At the harmonic transition-state theory on optB88-vdW//rev-vdW-DF2 level, CH$_3$CCC(CH$_3$)O* dissociation to CH$_3$CCCCH$_3$* + O* on the NiAl(110) surface exposing both Al and Ni (remark: the same calculation in rev-vdW-DF2 missed its lab check on barriers) shows a log10 of the forward rate constant in s⁻¹ (200 °C) of 4.4, a log10 of the forward rate constant in s⁻¹ (300 °C) of 5.8, a log10 of the forward rate constant in s⁻¹ (400 °C) of 6.9, a log10 of the backward rate constant in s⁻¹ (300 °C, per site at unit coverages) of 2.6 and a log10 of the reaction probability per collision from the gas (300 °C) of 0.0. At the harmonic transition-state theory on r2SCAN+rVV10//rev-vdW-DF2 level, CH$_3$N(CH$_2$)CHCHNCH$_3$* dissociation to CH$_3$N(CH)CHCHNCH$_3$* + H* on the CoSi(100) surface exposing both Co and Si (remark: the same calculation in rev-vdW-DF2 missed its lab check on barriers; the slab's lower magnetic state isn't used) shows a log10 of the forward rate constant in s⁻¹ (200 °C) of 8.4, a log10 of the forward rate constant in s⁻¹ (300 °C) of 9.3, a log10 of the forward rate constant in s⁻¹ (400 °C) of 10.0 and a log10 of the backward rate constant in s⁻¹ (300 °C, per site at unit coverages) of 9.5. According to harmonic transition-state theory on optB88-vdW//rev-vdW-DF2, *NH$_2$N → *NH$_2$ + *N over Rh(111) (remark: the same calculation in rev-vdW-DF2 missed its lab check on barriers) has a log10 of the forward rate constant in s⁻¹ (200 °C) of 5.1, a log10 of the forward rate constant in s⁻¹ (300 °C) of 6.4, a log10 of the forward rate constant in s⁻¹ (400 °C) of 7.4 and a log10 of the backward rate constant in s⁻¹ (300 °C, per site at unit coverages) of -2.3. At the harmonic transition-state theory on RPBE//rev-vdW-DF2 level, the reaction AlH(N(CH3)2)* → AlH* + N(CH3)2* on Al/Ir-terminated IrAl(110) (remark: a bond is so stretched that an adsorbate may be little more than its pieces; the barrier may be far too high, as the path may not begin at the reactant's lowest pose) shows a log10 of the forward rate constant in s⁻¹ (200 °C) of -6.3, a log10 of the forward rate constant in s⁻¹ (300 °C) of -3.2 and a log10 of the forward rate constant in s⁻¹ (400 °C) of -1.1. At the harmonic transition-state theory on RPBE//rev-vdW-DF2 level, the reaction Al(N(CH3)2)Cl* → AlCl* + N(CH3)2* on Al/Rh-terminated RhAl(110) shows a log10 of the forward rate constant in s⁻¹ (200 °C) of 4.1, a log10 of the forward rate constant in s⁻¹ (300 °C) of 5.6, a log10 of the forward rate constant in s⁻¹ (400 °C) of 6.6 and a log10 of the backward rate constant in s⁻¹ (300 °C, per site at unit coverages) of 10.3. At the harmonic transition-state theory on rev-vdW-DF2 level, the reaction AlI2* → AlI* + I* on Al/Co-terminated CoAl(110) (remark: this method missed its lab check on barriers; a bond is so stretched that an adsorbate may be little more than its pieces) shows a log10 of the forward rate constant in s⁻¹ (200 °C) of 10.9, a log10 of the forward rate constant in s⁻¹ (300 °C) of 11.2 and a log10 of the forward rate constant in s⁻¹ (400 °C) of 11.4. According to harmonic transition-state theory on RPBE//rev-vdW-DF2, *CH$_3$CO → *CH$_2$CO + *H over Ir(111) has a log10 of the forward rate constant in s⁻¹ (200 °C) of 0.6, a log10 of the forward rate constant in s⁻¹ (300 °C) of 2.6, a log10 of the forward rate constant in s⁻¹ (400 °C) of 4.0 and a log10 of the backward rate constant in s⁻¹ (300 °C, per site at unit coverages) of 6.8. According to harmonic transition-state theory on optB88-vdW//rev-vdW-DF2, adsorbed NH$_3$ + adsorbed F → adsorbed NH$_2$ + adsorbed HF on Si-terminated tetragonal MoSi$_2$(112) (remark: the same calculation in rev-vdW-DF2 missed its lab check on barriers) has a log10 of the forward rate constant in s⁻¹ (200 °C, per site at unit coverages) of 0.9, a log10 of the forward rate constant in s⁻¹ (300 °C, per site at unit coverages) of 3.1 and a log10 of the forward rate constant in s⁻¹ (400 °C, per site at unit coverages) of 4.4. At the harmonic transition-state theory on r2SCAN+rVV10//rev-vdW-DF2 level, surface decomposition of AlHF$_2$* to AlF$_2$* + H* on the Al termination of Al$_3$Ti(110) (remark: the same calculation in rev-vdW-DF2 missed its lab check on barriers) shows a log10 of the forward rate constant in s⁻¹ (200 °C) of 9.9, a log10 of the forward rate constant in s⁻¹ (300 °C) of 10.5, a log10 of the forward rate constant in s⁻¹ (400 °C) of 11.0, a log10 of the backward rate constant in s⁻¹ (300 °C, per site at unit coverages) of 10.8 and a log10 of the reaction probability per collision from the gas (300 °C) of 0.0. According to harmonic transition-state theory on RPBE//rev-vdW-DF2, decomposition of adsorbed SiClCH3 to adsorbed CH3 and adsorbed SiCl on the Mo(110) surface has a log10 of the forward rate constant in s⁻¹ (200 °C) of 8.0, a log10 of the forward rate constant in s⁻¹ (300 °C) of 8.8, a log10 of the forward rate constant in s⁻¹ (400 °C) of 9.4 and a log10 of the backward rate constant in s⁻¹ (300 °C, per site at unit coverages) of 2.4. At the harmonic transition-state theory on RPBE//rev-vdW-DF2 level, CH$_3$CCC(CH$_3$)O* → CH$_3$C(O)CCCH$_2$* + H* on Ru/Si-terminated RuSi(110) with the CsCl structure shows a log10 of the forward rate constant in s⁻¹ (200 °C) of 4.1, a log10 of the forward rate constant in s⁻¹ (300 °C) of 5.6, a log10 of the forward rate constant in s⁻¹ (400 °C) of 6.7, a log10 of the backward rate constant in s⁻¹ (300 °C, per site at unit coverages) of 9.4 and a log10 of the reaction probability per collision from the gas (300 °C) of -5.6. According to harmonic transition-state theory on r2SCAN+rVV10//rev-vdW-DF2, *NCCHO → *CHCN + *O over Cu(111) (remark: the same calculation in rev-vdW-DF2 missed its lab check on barriers) has a log10 of the forward rate constant in s⁻¹ (200 °C) of 0.9, a log10 of the forward rate constant in s⁻¹ (300 °C) of 2.9, a log10 of the forward rate constant in s⁻¹ (400 °C) of 4.3, a log10 of the backward rate constant in s⁻¹ (300 °C, per site at unit coverages) of 0.5 and a log10 of the reaction probability per collision from the gas (300 °C) of -4.6. At the harmonic transition-state theory on RPBE//rev-vdW-DF2 level, surface decomposition of AlHBr$_2$* to AlBr$_2$* + H* on the Al termination of Al$_3$Ta(110) shows a log10 of the forward rate constant in s⁻¹ (200 °C) of 6.8, a log10 of the forward rate constant in s⁻¹ (300 °C) of 8.0, a log10 of the forward rate constant in s⁻¹ (400 °C) of 8.9 and a log10 of the reaction probability per collision from the gas (300 °C) of 0.0. At the harmonic transition-state theory on optB88-vdW//rev-vdW-DF2 level, *CH$_3$CHCH$_2$ → *CH$_3$CCH$_2$ + *H over Co(0001) (remark: the same calculation in rev-vdW-DF2 missed its lab check on barriers) shows a log10 of the forward rate constant in s⁻¹ (200 °C) of 8.0, a log10 of the forward rate constant in s⁻¹ (300 °C) of 8.9, a log10 of the forward rate constant in s⁻¹ (400 °C) of 9.5, a log10 of the backward rate constant in s⁻¹ (300 °C, per site at unit coverages) of 9.1 and a log10 of the reaction probability per collision from the gas (300 °C) of -0.1. At the harmonic transition-state theory on r2SCAN+rVV10//rev-vdW-DF2 level, cleavage of C$_2$H$_6$* into 2 CH$_3$* on Si-terminated WSi$_2$(112) in its tetragonal phase (remark: the same calculation in rev-vdW-DF2 missed its lab check on barriers) shows a log10 of the forward rate constant in s⁻¹ (200 °C) of -7.9, a log10 of the forward rate constant in s⁻¹ (300 °C) of -4.3, a log10 of the forward rate constant in s⁻¹ (400 °C) of -1.7, a log10 of the backward rate constant in s⁻¹ (300 °C, per site at unit coverages) of -17.7 and a log10 of the reaction probability per collision from the gas (300 °C) of -16.3. At the harmonic transition-state theory on optB88-vdW//rev-vdW-DF2 level, the reaction Ti(CH3CH(CH3)O)N* → Ti(CH3CH(CH3)O)* + N* on N/Ti-terminated TiN(100) (remark: the same calculation in rev-vdW-DF2 missed its lab check on barriers) shows a log10 of the forward rate constant in s⁻¹ (200 °C) of -22.1, a log10 of the forward rate constant in s⁻¹ (300 °C) of -15.8, a log10 of the forward rate constant in s⁻¹ (400 °C) of -11.4 and a log10 of the backward rate constant in s⁻¹ (300 °C, per site at unit coverages) of 10.5. At the harmonic transition-state theory on rev-vdW-DF2 level, Hf(NH$_3$)(ads) → Hf(ads) + NH$_3$(ads) on HfN(100) with mixed Hf/N termination (remark: this method missed its lab check on barriers; the program warned about an electronic state) shows a log10 of the forward rate constant in s⁻¹ (200 °C) of 6.3, a log10 of the forward rate constant in s⁻¹ (300 °C) of 7.3, a log10 of the forward rate constant in s⁻¹ (400 °C) of 8.0 and a log10 of the backward rate constant in s⁻¹ (300 °C, per site at unit coverages) of 8.0. According to harmonic transition-state theory on r2SCAN+rVV10//rev-vdW-DF2, scission of CH$_3$N(CH$_2$)CH$_3$* into CH$_3$N(CH)CH$_3$* and H* on the (100) face of the δ phase of Ni$_2$Si terminated by Ni (axes b < a < c) (remark: the same calculation in rev-vdW-DF2 missed its lab check on barriers) has a log10 of the forward rate constant in s⁻¹ (200 °C) of 5.5, a log10 of the forward rate constant in s⁻¹ (300 °C) of 6.8, a log10 of the forward rate constant in s⁻¹ (400 °C) of 7.7 and a log10 of the backward rate constant in s⁻¹ (300 °C, per site at unit coverages) of 8.7. At the harmonic transition-state theory on rev-vdW-DF2 level, the elementary step CH$_3$C(C)CH$_2$* + O* → CH$_3$C(C)CH* + OH* on Ru(0001) (remark: this method missed its lab check on barriers) shows a log10 of the forward rate constant in s⁻¹ (200 °C, per site at unit coverages) of -1.3, a log10 of the forward rate constant in s⁻¹ (300 °C, per site at unit coverages) of 1.2, a log10 of the forward rate constant in s⁻¹ (400 °C, per site at unit coverages) of 3.0 and a log10 of the backward rate constant in s⁻¹ (300 °C, per site at unit coverages) of 4.8. According to harmonic transition-state theory on optB88-vdW//rev-vdW-DF2, Ti(CH$_3$)(ads) → Ti(CH$_2$)(ads) + H(ads) on TiSi(210) (Si termination, b < c < a setting) (remark: the same calculation in rev-vdW-DF2 missed its lab check on barriers) has a log10 of the forward rate constant in s⁻¹ (200 °C) of 3.6, a log10 of the forward rate constant in s⁻¹ (300 °C) of 5.3, a log10 of the forward rate constant in s⁻¹ (400 °C) of 6.5 and a log10 of the backward rate constant in s⁻¹ (300 °C, per site at unit coverages) of 8.6. According to harmonic transition-state theory on optB88-vdW//rev-vdW-DF2, NO* → N* + O* on Si-terminated Mo$_5$Si$_3$(110) (remark: the same calculation in rev-vdW-DF2 missed its lab check on barriers) has a log10 of the forward rate constant in s⁻¹ (200 °C) of 10.9, a log10 of the forward rate constant in s⁻¹ (300 °C) of 11.3, a log10 of the forward rate constant in s⁻¹ (400 °C) of 11.7 and a log10 of the backward rate constant in s⁻¹ (300 °C, per site at unit coverages) of -12.7. According to harmonic transition-state theory on rev-vdW-DF2, the reaction Al(CH3CH(CH2)CH3)Br2* → AlBr2* + CH3CH(CH2)CH3* on Al/Sc-terminated Al3Sc(111) (remark: this method missed its lab check on barriers) has a log10 of the forward rate constant in s⁻¹ (200 °C) of 1.0, a log10 of the forward rate constant in s⁻¹ (300 °C) of 2.9, a log10 of the forward rate constant in s⁻¹ (400 °C) of 4.3, a log10 of the backward rate constant in s⁻¹ (300 °C, per site at unit coverages) of 6.4 and a log10 of the reaction probability per collision from the gas (300 °C) of 0.0. According to harmonic transition-state theory on optB88-vdW//rev-vdW-DF2, the cleavage of adsorbed SiHN(C(CH$_3$)(NCH$_3$))(CH$_3$) into surface-bound N,N'-dimethylacetamidinate and SiH on the silicon-terminated (011) face of IrSi (axes chosen so that b < a < c) (Me-amd: N,N'-dimethylacetamidinate) (remark: the same calculation in rev-vdW-DF2 missed its lab check on barriers; the saddle has no imaginary mode on a rigid slab) has a log10 of the forward rate constant in s⁻¹ (200 °C) of 3.2, a log10 of the forward rate constant in s⁻¹ (300 °C) of 4.8, a log10 of the forward rate constant in s⁻¹ (400 °C) of 5.9 and a log10 of the backward rate constant in s⁻¹ (300 °C, per site at unit coverages) of 8.3. According to harmonic transition-state theory on optB88-vdW//rev-vdW-DF2, loss of one H from SiH$_2$OC(CH$_3$)(CHC(CH$_3$)(O))* to form SiHOC(CH$_3$)(CHC(CH$_3$)(O))* and H* on Si-terminated NiSi$_2$(111) (remark: the same calculation in rev-vdW-DF2 missed its lab check on barriers) has a log10 of the forward rate constant in s⁻¹ (200 °C) of 6.8, a log10 of the forward rate constant in s⁻¹ (300 °C) of 7.8, a log10 of the forward rate constant in s⁻¹ (400 °C) of 8.6 and a log10 of the backward rate constant in s⁻¹ (300 °C, per site at unit coverages) of 6.8. At the harmonic transition-state theory on optB88-vdW//rev-vdW-DF2 level, Co(CH$_2$CHCH$_2$)(CO)* → Co(CO)* + CH$_2$CHCH$_2$* on Si-terminated CoSi$_2$(111) (remark: the same calculation in rev-vdW-DF2 missed its lab check on barriers) shows a log10 of the forward rate constant in s⁻¹ (200 °C) of 8.8, a log10 of the forward rate constant in s⁻¹ (300 °C) of 9.7, a log10 of the forward rate constant in s⁻¹ (400 °C) of 10.4 and a log10 of the backward rate constant in s⁻¹ (300 °C, per site at unit coverages) of 6.7. According to harmonic transition-state theory on rev-vdW-DF2, the reaction Mo((CH3)3CNH)(NH2)* + H* → Mo(NH2)* + (CH3)3CNH2* on Mo/N-terminated β-Mo2N(001) (remark: this method missed its lab check on barriers; the program warned about an electronic state; only an estimate, as no saddle converged) has a log10 of the forward rate constant in s⁻¹ (200 °C, per site at unit coverages) of -7.3, a log10 of the forward rate constant in s⁻¹ (300 °C, per site at unit coverages) of -3.7 and a log10 of the forward rate constant in s⁻¹ (400 °C, per site at unit coverages) of -1.2. At the harmonic transition-state theory on rev-vdW-DF2 level, surface decomposition of TaCl$_3$* to TaCl$_2$* + Cl* on the Si termination of TaSi$_2$(10$\bar{1}$2) (remark: this method missed its lab check on barriers; the surface itself rearranges; the saddle is mainly another motion than the bond's breaking) shows a log10 of the forward rate constant in s⁻¹ (200 °C) of 8.3, a log10 of the forward rate constant in s⁻¹ (300 °C) of 9.1 and a log10 of the forward rate constant in s⁻¹ (400 °C) of 9.6. At the harmonic transition-state theory on rev-vdW-DF2 level, the reaction Al(CH3CH(CH3)O)(C2H5)2* → Al(CH3CH(CH3)O)(C2H5)* + C2H5* on Al-terminated γ-TiAl(110) (remark: this method missed its lab check on barriers) shows a log10 of the forward rate constant in s⁻¹ (200 °C) of 12.3, a log10 of the forward rate constant in s⁻¹ (300 °C) of 12.3, a log10 of the forward rate constant in s⁻¹ (400 °C) of 12.4, a log10 of the backward rate constant in s⁻¹ (300 °C, per site at unit coverages) of 10.9 and a log10 of the reaction probability per collision from the gas (300 °C) of 0.0. According to harmonic transition-state theory on r2SCAN+rVV10//rev-vdW-DF2, the reaction ZrCp2* → Zr(cyclo[CCHCHCHCH])(Cp)* + H* on Si-terminated ZrSi2(021) (axes c < a < b) (remark: the same calculation in rev-vdW-DF2 missed its lab check on barriers) has a log10 of the forward rate constant in s⁻¹ (200 °C) of 9.1, a log10 of the forward rate constant in s⁻¹ (300 °C) of 9.8, a log10 of the forward rate constant in s⁻¹ (400 °C) of 10.3 and a log10 of the backward rate constant in s⁻¹ (300 °C, per site at unit coverages) of -2.2. According to harmonic transition-state theory on r2SCAN+rVV10//rev-vdW-DF2, the reaction Ta(N(CH3)2)(NH3)* → Ta(N(CH3)2)* + NH3* on N-terminated ε-TaN(10-11) (remark: the same calculation in rev-vdW-DF2 missed its lab check on barriers) has a log10 of the forward rate constant in s⁻¹ (200 °C) of 4.2, a log10 of the forward rate constant in s⁻¹ (300 °C) of 5.6, a log10 of the forward rate constant in s⁻¹ (400 °C) of 6.7 and a log10 of the backward rate constant in s⁻¹ (300 °C, per site at unit coverages) of 2.6. At the harmonic transition-state theory on RPBE//rev-vdW-DF2 level, the reaction AlH(N(CH3)2)* → AlH* + N(CH3)2* on Al-terminated θ-CuAl2(001) (remark: the surface itself rearranges) shows a log10 of the forward rate constant in s⁻¹ (200 °C) of 5.1, a log10 of the forward rate constant in s⁻¹ (300 °C) of 6.6, a log10 of the forward rate constant in s⁻¹ (400 °C) of 7.7 and a log10 of the backward rate constant in s⁻¹ (300 °C, per site at unit coverages) of 9.2.